Simulation summary

β1-trinickel silicide, point defect Bi(Si), 1 in 8 / PET-OMAD-S (machine-learned potential) / substitutional energy 3.31 eV
Sr3Nb4O12 [Im-3], Hf substituting for Nb, 1 in 8 / r²SCAN+SOC / substitutional energy -2.32 eV
Pd [Fm-3m], Zr substituting for Pd, 1 in 27 / MS-PBEl (remark: doubtful: it includes the strain energy of another functional's geometry) / substitutional energy -4.09 eV
HgZn3Se2Te2 [P3m1], Mg substituting for Zn (next to 4 Se), 1 in 12 / DFT (LDA) (remark: doubtful: it includes the strain energy of another functional's geometry) / substitutional energy -1.10 eV
delafossite CuInO2 [R-3m], Gd substituting for In, 1 in 7 / DFT (PBEsol) / substitutional energy -4.38 eV
Hf2PdNiSi4 [Pm], point defect Sb(Si) (site 4 of 4), 1 in 16 / OFR2 (remark: doubtful: it includes the strain energy of another functional's geometry) / substitutional energy 0.44 eV
Mg4Ta3TiN8 [R-3m], point defect C(N) (next to 3 Mg, 2 Ta and 1 Ti), 1 in 16 / DFT (PBEsol) / substitutional energy 2.32 eV
Sr2Cu3O5 [Cmmm], Li substituting for Cu (site 1 of 2), 1 in 12 / DFT (PBEsol) / substitutional energy -1.98 eV